With DFT-PBEsol, we obtain for the neutral Sc vacancy (VSc) (site 2 of 3) in tetragonal InN₈Sc₆Y (P4/mmm, No. 123) (supercell size: 32 atoms, reference: pure elements) (remark: doubtful) a formation energy of 9.45 eV.

Calculations on orthorhombic InNi₅ (Cmmm, No. 65) with DFT-PBEsol yield a formation energy of -0.03 eV/atom.

Calculations on rhombohedral CaIn₈La₃ (R3m, No. 160) with MACE-MPA-0 (machine-learned potential) yield an elastic constant C44 of 23.03 GPa, a highest zone-centre vibration of the computed cell of 169.1 cm⁻¹, a Poisson's ratio (Hill average) of 0.268, a longitudinal speed of sound in a polycrystal of 3.303 km/s, a transverse speed of sound in a polycrystal of 1.860 km/s and an elastic Debye temperature of 203.8 K.

With optB88-vdW, we obtain for tetragonal AgCu₅RhTa (P4/mmm, No. 123) (remark: doubtful: the cells may differ in a second way, such as a distortion that only some of them made, so their differences needn't come from the stated change) a density of states within about 0.4 eV of the Fermi level of 0.680 states/eV per atom.

Calculations on Li substituting for Mg in Ca2MgPt4Al3 (P-4m2) (1 in 4) with r2SCAN+D3(BJ)-ATM+SOC yield a density of states within about 0.4 eV of the Fermi level of 0.372 states/eV per atom.

With DFT-PBEsol, we obtain for the (101) surface of Au5Zn4Ge (P4/mmm) (9.4 Å film) a work function of 4.29 eV.

Calculations on the neutral Zn vacancy (VZn) in monoclinic AlCa₆Zn (C2/m, No. 12) (32-atom simulation cell) with BEEF-vdW yield a density of states within about 0.4 eV of the Fermi level of 0.930 states/eV per atom.

With HISS, we obtain for a substitutional Co impurity at the Ni site (CoNi) (site 3 of 3) in rhombohedral Ni₃O₆Pt (R3, No. 146) (1 out of 12) a calculated widest gap near the Fermi level of 2.477 eV, a calculated gap between filled and empty levels of 2.477 eV, a net spin moment of the cell of 1 μB and a largest spin moment on one atom of 2.644 μB.

Calculations on a (111)-oriented surface of cubic Br₆PoRb₂ (Fm-3m, No. 225) (18.7 Å slab) with hybrid DFT (HSE06) yield a mean distance to the nearest neighbour of 2.987 Å, a distance between the film's outermost nuclei of 15.99 Å and a shortest distance between two atoms of 2.740 Å.

With rVV10, we obtain for a substitutional Mg impurity at the Se site (MgSe) (site 1 of 3) in monoclinic Se₃Zr (P2₁/m, No. 11) (1 out of 24) a density of states within about 0.4 eV of the Fermi level of 0.132 states/eV per atom.

With DFT-PBEsol, we obtain for a (100)-oriented surface of monoclinic Ag₃BaSb₂ (C2/m, No. 12) (7.9 Å slab) a surface energy of 0.73 J/m2.

Calculations on monoclinic CaHgO₂ (C2/m, No. 12) with DFT (LDA) yield a volume of 16.5 Å³/atom.

Calculations on rhombohedral I₆RbScTl₂ (R3, No. 146) with DFT (r2SCAN) yield a lattice constant a of 8.581 Å and a lattice constant c of 21.98 Å.

With HISS, we obtain for trigonal CsP₂RbZn₂ (P-3m1, No. 164) a mean electron effective mass of 0.39 m_e.

With DFT (r2SCAN), we obtain for orthorhombic As₂GeNi₅ (Immm, No. 71) a formation energy of -0.23 eV/atom.

Calculations on the (10-11) surface of Zr6Mn7 (R-3m) (8.4 Å film) with DFT-PBEsol (remark: doubtful) yield a spin polarisation near the Fermi level of -2.33 % and a largest spin moment on one atom of 2.221 μB.

Calculations on a substitutional S impurity at the O site (SO) (next to 3 Ga) in trigonal Ga₂GeO₆Zn (P-3m1, No. 164) (1 out of 24) with DFT (r2SCAN) yield a lattice constant a of 3.034 Å, a lattice constant c of 15.24 Å, a mean distance from the doped site to its 3 nearest neighbours of 2.245 Å and a change in volume per atom of 8.213 %.

With vdW-DF2, we obtain for a substitutional Al impurity at the Ga site (AlGa) in tetragonal Ga₂HgPo₄ (I-42m, No. 121) (1 out of 10) (remark: doubtful: it includes the strain energy of another functional's geometry) a substitution energy of -0.48 eV.

Calculations on a (110)-oriented surface of cubic AgMg₂Y (F-43m, No. 216) (5.0 Å slab) with r2SCAN+D3(BJ)+SOC yield a work function of 3.54 eV.

With hybrid DFT (HSE06), we obtain for the (010) surface of HgZn2Te3 (Imm2) (6.6 Å film) a mean distance to the nearest neighbour of 2.649 Å, a distance between the film's outermost nuclei of 4.958 Å and a shortest distance between two atoms of 2.611 Å.

With hybrid DFT (HSE06), we obtain for the (010) surface of Hg3SSe2 (Cc) (19.3 Å film) an electron affinity of 5.14 eV.

With DFT-PBEsol, we obtain for trigonal Al₂C₄Ti₃W₃ (P3m1, No. 156) a formation energy of -0.46 eV/atom.

Calculations on monoclinic AuCu₃In (C2/c, No. 15) with DFT (r2SCAN) yield a lattice constant a of 6.924 Å, a lattice constant b of 12.75 Å and a lattice constant c of 4.122 Å.

Calculations on monoclinic Mo₆Nb₂W₃ (C2/m, No. 12) with DFT (r2SCAN) yield a shortest distance between two atoms of 2.702 Å.

With DFT (r2SCAN), we obtain for a (110)-oriented slab of Al₃Zn (slab thickness ca. 8 Å, Miller indices {100} in the underlying cubic lattice, Cd substitution at the outermost Al positions) a work function of 4.25 eV.

Calculations on orthorhombic GaNiYb (Pnma, No. 62) with HSEsol yield a calculated band gap of 0.00 eV.

Calculations on tetragonal Ca₄In₂O (I4₁/amd, No. 141) with SevenNet-0 (machine-learned potential) (remark: doubtful: it relaxed to a cell whose proportions differ from the given one's by over 8%) yield a formation energy of -1.20 eV/atom.

Calculations on a (001)-oriented slab of NbRh (approx. thickness 11 Å, Zr instead of the outermost Nb) with DFT-PBEsol yield a calculated band gap of 0.00 eV.

With DFT-PBEsol, we obtain for monoclinic Au₅Hg₂Pd₂ (C2/m, No. 12) a density of states within about 0.4 eV of the Fermi level of 0.335 states/eV per atom.

Calculations on monoclinic GeS₁₂Sn₄Zr (C2/m, No. 12) with rev-vdW-DF2 yield a density of 4.214 g/cm³, a mean distance to the nearest neighbour of 2.555 Å, a lattice constant a of 35.40 Å, a lattice constant b of 3.635 Å, a lattice constant c of 6.361 Å and a β of the conventional cell of 99.77 °.

Calculations on a substitutional Ru impurity at the Co site (RuCo) (next to 4 Co and 8 Pt) in tetragonal Co₂NiPdPt₂ (P4mm, No. 99) (25% Ru doping) with MS1 yield a density of states within about 0.4 eV of the Fermi level of 0.862 states/eV per atom, a spin polarisation near the Fermi level of -37.79 %, a net spin moment of the cell of 10.05 μB and a largest spin moment on one atom of 2.173 μB.

With mBEEF, we obtain for the neutral Se vacancy (VSe) (next to 2 As) in triclinic As₂BaSe₆Te₂ (P-1, No. 2) (supercell size: 33 atoms, reference: pure elements) (remark: doubtful: it includes the strain energy of another functional's geometry) a formation energy of 0.83 eV.